1. trigonal ScPdSi in #157, point defect Y_Sc, site fraction 1/9: GAM density of states within about 0.4 eV of the Fermi energy 0.571 states/eV per atom
2. rhombohedral BaMg2Ag2Ga2 (10-11) in #166, 11.6 Å thick film: optB88-vdW (remark: doubtful) density of states within about 0.2 eV of the Fermi energy 0.431 states/eV per atom